Simulation summary

Compound & Theory & Heat of formation [eV atom⁻¹] \\
\hline
D022 VNi3 & r2SCAN+D3 & -0.23 \\